Pu2CrBa3O9 (space group P-3m1) / r2SCAN meta-GGA / valence-band effective DOS at room temperature 5.5e+20 cm⁻³ / energy separation to the next valence band of the same spin 0.03 eV / magnitude of the VBM offset between spin channels 0.14 eV
Co3Fe2Mn (space group P4/mmm) / r2SCAN meta-GGA / site-projected magnetic moment of Mn 3.34 μB / site-projected magnetic moment of Fe 3.00 μB
Y8GeP3Te3 (space group R-3m) / r²SCAN+rVV10 / ε2^inter(0.5 eV) 30 / ε2^inter(0.75 eV) 13 / ε2^inter(1 eV) 5.9 / ε2^inter(1.25 eV) 4.0 / ε2^inter(1.5 eV) 5.5 / ε2^inter(2 eV) 6.6
La4SiSbSe2 (space group P2/m) / r²SCAN+rVV10 / mean La Bader volume 23.9 Å^3 / mean Si Bader volume 37.2 Å^3 / mean Sb Bader volume 41.6 Å^3 / mean Se Bader volume 35.1 Å^3